formula	symmetry	case	method	remark	surface energy [J/m2]	observed
Ge2Pb3Si(11-20) surface	#156	slab thickness = 9.0 Å	PBEsol+D3	doubtful: it includes the strain energy of another functional's geometry	0.73	-
BaH2	Pnma	(100) surface, 16.6 Å film	DFT-PBEsol	-	0.44	-
AgCuPdSn(1 0 0) surface	#31	slab thickness = 4.5 Å	DFT-PBE	doubtful: it includes the strain energy of another functional's geometry	0.71	-
silica(0 1 0) surface	#9	slab thickness = 8.7 Å	Tersoff (force field)	-	1.64	SiO2 (amorphous): mean surface energy = 0.26 J/m² (296 K, total surface energy (enthalpy), heat of solution)
indium phosphide(1 1 0) surface	-	slab thickness = 10.5 Å	PBE+D3	doubtful: it includes the strain energy of another functional's geometry	0.75	surface energy = 0.86 J/m² ((110) face, fracture surface energy)
Co2Fe3(0 1 0) surface	#69	slab thickness = 3.9 Å	PET-OMat-S (machine-learned potential)	-	2.35	-
CoNiSi2(1 0 0) surface	#31	slab thickness = 6.3 Å	DFT-PBEsol	-	2.33	-
D1a Ni4W(1 1 0) surface	-	slab thickness = 12.0 Å	DFT-PBEsol	-	2.97	-
hcp Ni	P63/mmc	(0001) surface, 15.9 Å film	WC	doubtful: it includes the strain energy of another functional's geometry	2.17	Ni (Fm-3m): mean surface energy = 1.73 J/m²
germanium carbide(11-20) surface	#166	slab thickness = 6.5 Å	DFT-PBE	-	1.29	-
GeP3	R-3m	(10-11) surface, 5.1 Å film	DFT-PBE	doubtful: it includes the strain energy of another functional's geometry	0.39	-
silver perrhenate(0 0 1) surface	#88	slab thickness = 11.3 Å	SevenNet-l3i5 (machine-learned potential)	-	0.14	-
Be2Cd3S4Te(1 0 0) surface	#119	slab thickness = 5.8 Å	DFT-PBEsol	-	0.41	-
CrMnTe2	P-3m1	(10-10) surface, 10.6 Å film	DFT-PBE	doubtful: it includes the strain energy of another functional's geometry	0.45	-
Ag2Y(1 0 0) surface	#139	slab thickness = 3.6 Å	PW91	doubtful: it includes the strain energy of another functional's geometry	1.17	-
vacancy-ordered double perovskite potassium hexabromoplatinate(IV)	-	(1 1 1) surface plane, slab thickness = 12.2 Å	PET-OMat-S (machine-learned potential)	-	0.04	-
Ge2Se2SnTe(11-20) surface	#156	slab thickness = 6.2 Å	DFT-PBE	-	0.30	-
Pb2S3Sn(1 1 0) surface	#139	slab thickness = 8.9 Å	DFT-PBE	-	0.24	-
gold(1 1 0) surface	-	slab thickness = 13.0 Å	DFT-PBE	doubtful: it includes the strain energy of another functional's geometry	0.87	Au (fcc, Fm-3m): mean surface energy = 1.4 J/m² (solid surface tension)
SrCdSbF	P4/nmm	(100) surface, 8.9 Å film	PET-MAD-S 1.6 (machine-learned potential)	-	0.59	-
orthorhombic platinum silicide(0 1 0) surface	#62	slab thickness = 3.6 Å	DFT-PBEsol	-	1.39	-
zincblende cadmium sulfide(1 1 0) surface	#216	slab thickness = 16.8 Å	Stillinger-Weber (force field)	-	0.92	-
GeHfV(0 0 1) surface	#139	slab thickness = 14.4 Å	PET-MAD-S 1.6 (machine-learned potential)	-	1.92	-
GaInSeTe(1 0 0) surface	#5	slab thickness = 4.2 Å	DFT-PBE	-	0.12	-